When the (11-20) surface of Y2OTe2 in P-6m2 (8.0 Å film) is calculated with DFT-PBE, the surface energy γ is 0.22 J/m².
When the (100) surface plane of TaNb3V2C6 in C2/m (thickness t = 9.2 Å) is calculated with vdW-DF-C09 (remark: doubtful: it includes the strain energy of another functional's geometry), the surface energy γ is 3.54 J/m².
We ran DFT (LDA) on the (11-20) surface of MnCoGe in P63/mmc (4.0 Å film) (remark: doubtful: it includes the strain energy of another functional's geometry) and found that its surface energy γ is 2.06 J/m².
We ran MACE-MPA-0 (machine-learned potential) on the (100) surface plane of TiNbGe2Si2 in C2 (thickness t = 8.6 Å) and found that its surface energy γ is 1.67 J/m².
We ran RPBE on the (001) surface of CoAl2 in P2/m (12.7 Å film) (remark: doubtful: it includes the strain energy of another functional's geometry) and found that its surface energy γ is 1.61 J/m².
When the (100) surface of K2PbPCl in Cmmm (9.8 Å film) is calculated with DFT (r2SCAN), the surface energy γ is 0.12 J/m².
When the (010) surface plane of InGaN2 in Cm (thickness t = 8.4 Å) is calculated with DFT-PBEsol, the surface energy γ is 1.52 J/m².
We ran revPBE+D3(BJ) on the (110) surface of ZnSnSb2 in I-42d (4.4 Å film) (remark: doubtful: it includes the strain energy of another functional's geometry) and found that its surface energy γ is 0.64 J/m².